{"formula": "ZrPtIn", "sg": "F-43m", "case": "Ni substituting for Pt, 1 in 8", "xc": "r2SCAN meta-GGA", "substitution energy [eV]": 1.43}